Simulation summary

Calculations on In1 Sr2 Zn2 in Cmmm with DFT (r2SCAN) yield a nearest neighbours (Zn–Zn) of 2.59 Å, a nearest neighbours (Zn–In) of 3.09 Å and a nearest neighbours (Sr–Zn) of 3.29 Å. Calculations on Br2 H1 La1 O1 in P2_1/m with r²SCAN+rVV10 yield a nearest neighbours (O–H) of 0.97 Å, a nearest neighbours (La–O) of 2.33 Å, a nearest neighbours (H–Br) of 2.34 Å and a nearest neighbours (O–Br) of 3.14 Å. With DFT (r2SCAN), we obtain for Al4 Ge2 Mg3 in P-62m a nearest neighbours (Al–Ge) of 2.59 Å, a nearest neighbours (Al–Al) of 2.69 Å and a nearest neighbours (Mg–Al) of 2.84 Å. Calculations on Pt1 Rh1 Sr2 Zn6 in Fm-3m with DFT (r2SCAN) yield a nearest neighbours (Rh–Zn) of 2.38 Å, a nearest neighbours (Pt–Zn) of 2.43 Å and a nearest neighbours (Sr–Zn) of 3.40 Å. With DFT (r2SCAN), we obtain for Ga1 Mn1 Ni1 Pt1 in F-43m a nearest neighbours (Mn–Ni) of 2.60 Å, a nearest neighbours (Ni–Ga) of 2.60 Å and a nearest neighbours (Pt–Ga) of 2.60 Å. With DFT (r2SCAN), we obtain for Cu1 Sc1 Zr1 in I4mm a nearest neighbours (Sc–Cu) of 2.81 Å and a nearest neighbours (Zr–Cu) of 2.85 Å. With DFT (r2SCAN), we obtain for Ge1 Hf2 in I4/mcm a nearest neighbours (Ge–Ge) of 2.64 Å and a nearest neighbours (Hf–Ge) of 2.83 Å. With r²SCAN+rVV10, we obtain for MgHPO3·6H2O in R3 a nearest neighbours (H–O) of 0.98 Å, a nearest neighbours (H–P) of 1.40 Å, a nearest neighbours (P–O) of 1.53 Å and a nearest neighbours (Mg–O) of 2.05 Å. Calculations on Co4PdIn5 in P4/mmm with DFT (r2SCAN) yield a nearest neighbours (Co–In) of 2.70 Å and a nearest neighbours (Pd–In) of 2.82 Å. With DFT (r2SCAN), we obtain for alpha′-calcium borohydride a nearest neighbours (B–H) of 1.21 Å and a nearest neighbours (Ca–H) of 2.31 Å. With DFT (r2SCAN), we obtain for V4Mn3Ru in Pmmm a nearest neighbours (V–Mn) of 2.58 Å and a nearest neighbours (V–Ru) of 2.59 Å. With DFT (r2SCAN), we obtain for Nb1 O6 Ta2 in P4_2/mnm a nearest neighbours (Ta–O) of 1.98 Å and a nearest neighbours (Nb–O) of 2.13 Å. With r²SCAN+rVV10, we obtain for Rb2LiTaSe4 in Fddd a nearest neighbours (Ta–Se) of 2.40 Å, a nearest neighbours (Li–Se) of 2.56 Å and a nearest neighbours (Rb–Se) of 3.57 Å. Calculations on Cr1 Mn2 O4 in C2/c with r²SCAN+U yield a nearest neighbours (Mn–O) of 1.91 Å and a nearest neighbours (Cr–O) of 1.99 Å. With DFT (r2SCAN), we obtain for Ba2 Pd1 Pt3 Sb4 in P-4m2 a nearest neighbours (Pt–Sb) of 2.71 Å, a nearest neighbours (Pd–Sb) of 2.73 Å and a nearest neighbours (Ba–Pd) of 3.53 Å. Calculations on PdO2 (palladium dioxide) in P6_3mc with r²SCAN+rVV10 yield a nearest neighbours (Pd–O) of 2.01 Å. With r²SCAN+rVV10, we obtain for Y2Te3 in R-3m a nearest neighbours (Y–Te) of 2.97 Å. Calculations on Ga2 In1 Pd7 in I4/mmm with DFT (r2SCAN) yield a nearest neighbours (Pd–Ga) of 2.50 Å, a nearest neighbours (Pd–In) of 2.82 Å and a nearest neighbours (Pd–Pd) of 2.82 Å. With DFT (r2SCAN), we obtain for IrZn2 in Pnma a nearest neighbours (Ir–Zn) of 2.59 Å and a nearest neighbours (Zn–Zn) of 2.61 Å. With DFT (r2SCAN), we obtain for Al1 Ca2 F1 O3 in P4/nmm a nearest neighbours (Al–O) of 1.81 Å, a nearest neighbours (Ca–O) of 2.27 Å and a nearest neighbours (Ca–F) of 2.32 Å. With DFT (r2SCAN), we obtain for Al1 Cr4 Ti1 in F-43m a nearest neighbours (Cr–Cr) of 2.38 Å, a nearest neighbours (Cr–Al) of 2.80 Å and a nearest neighbours (Ti–Cr) of 2.81 Å. With DFT (r2SCAN), we obtain for Mg1 Sc4 Zr1 in C2/m a nearest neighbours (Sc–Sc) of 3.16 Å, a nearest neighbours (Sc–Mg) of 3.21 Å and a nearest neighbours (Sc–Zr) of 3.22 Å. Calculations on Br2 Cr1 Fe1 O2 in Pmm2 with r²SCAN+U+rVV10 yield a nearest neighbours (Cr–O) of 1.97 Å, a nearest neighbours (Fe–O) of 1.98 Å, a nearest neighbours (Cr–Br) of 2.48 Å and a nearest neighbours (Fe–Br) of 2.52 Å. With r²SCAN+rVV10, we obtain for C16H11N3 in P-1 a nearest neighbours (C–H) of 1.08 Å, a nearest neighbours (C–N) of 1.32 Å and a nearest neighbours (C–C) of 1.36 Å. With DFT (r2SCAN), we obtain for Ga1 Rh1 Sc1 Zn1 in F-43m a nearest neighbours (Rh–Zn) of 2.70 Å, a nearest neighbours (Sc–Ga) of 2.70 Å and a nearest neighbours (Sc–Zn) of 2.70 Å. With r²SCAN+rVV10, we obtain for LiMgSeI in R3m a nearest neighbours (Li–Se) of 2.48 Å, a nearest neighbours (Mg–Se) of 2.56 Å and a nearest neighbours (Li–I) of 2.73 Å. Calculations on Ba1 Br1 Te1 Tl1 in R-3m with r²SCAN+rVV10 yield a nearest neighbours (Ba–Br) of 3.20 Å and a nearest neighbours (Tl–Te) of 3.33 Å. Calculations on Al1 Co2 Ir2 Zn1 Zr2 in P-4m2 with DFT (r2SCAN) yield a nearest neighbours (Ir–Al) of 2.67 Å, a nearest neighbours (Zr–Ir) of 2.67 Å, a nearest neighbours (Zr–Co) of 2.69 Å and a nearest neighbours (Co–Zn) of 2.70 Å. With r²SCAN+rVV10, we obtain for Ag1 Po1 Tl1 in Pnma a nearest neighbours (Ag–Po) of 2.88 Å and a nearest neighbours (Ag–Tl) of 3.38 Å. With r²SCAN+rVV10, we obtain for As1 Cl6 Rb1 Sr1 in P312 a nearest neighbours (As–Cl) of 2.51 Å, a nearest neighbours (Sr–Cl) of 2.87 Å and a nearest neighbours (Rb–Cl) of 3.24 Å. Calculations on Ac1 I1 Pd1 in R-3m with r²SCAN+rVV10 yield a nearest neighbours (Pd–Pd) of 2.69 Å, a nearest neighbours (Pd–Ac) of 3.11 Å and a nearest neighbours (Ac–I) of 3.44 Å. With r²SCAN+U+rVV10, we obtain for Cs1 Hg2 I8 Ti1 in P-1 a nearest neighbours (Ti–I) of 2.72 Å, a nearest neighbours (Hg–I) of 2.74 Å and a nearest neighbours (Cs–I) of 3.77 Å.